Compound & Space group & System & Method & Remark & Surface energy [J/m2] \\
\hline
AlSiCN & P3m1 & (10-11) surface & r2SCAN & may be polar & 3.26 \\
Y2CaO4 (311) surface & Fd-3m, cubic & - & r2SCAN & - & 1.37 \\
Mn2YGeSi (116) surface & I4mm, tetragonal & - & r2SCAN & - & 1.28 \\
Tl2Au7 (10-11) surface & R-3m, rhombohedral & - & r2SCAN & perhaps lowered by a distortion & 0.61 \\
AgAu7Al2 & I4/mmm & (118) surface & r2SCAN & - & 0.92 \\
magnesium sulfate (MgSO4) & Pnma, orthorhombic & (021) facet & r2SCAN+rVV10 & - & 0.71 \\
Ca2MnF6 & P-3m1 & (0001) surface & r2SCAN & - & 0.45 \\
M'-yttrium tantalate (11-1) surface & - & - & r2SCAN & - & 0.97 \\
Mo3Sr4O10 (001) surface & I4/mmm, tetragonal & - & r2SCAN & - & 0.85 \\
H-LaBO3 & P21/m & (11-2) surface & r2SCAN & - & 0.81 \\
RbCu2I3 & Cmcm & (131) surface & r2SCAN+rVV10 & - & 0.22 \\
Ag2F5 (1-10) surface & P-1, triclinic & - & r2SCAN & may be polar & 0.33 \\
ScHo3O6 (11-23) surface & R-3, rhombohedral & - & r2SCAN+rVV10 & - & 1.66 \\
PdNi (01-12) surface & R-3m, rhombohedral & - & r2SCAN & - & 1.60 \\
indium disilicate (In2Si2O7) & C2/m, monoclinic & (110) facet & r2SCAN+rVV10 & - & 1.18 \\
HgNa2GeSe4 (310) surface & I-42m, tetragonal & - & r2SCAN & perhaps lowered by a distortion & 0.28 \\